polar orthorhombic (Pca21) Hf0.5Zr0.5O2 with Sr on 3.12% of the cation sites, compensating vacancies on 1.56% of the O sites and uncompensated vacancies on 3.12% of the O sites, stress-free, one quasi-random Zr16Hf15SrO61 cell, single domain, axis 1 the long one and 3 along the polarization as counted from fluorite by r2SCAN+rVV10 => clamped-ion e33 0.61 C/m2, e33^int -1.92 C/m2, clamped-ion component C33 of the elastic tensor 418 GPa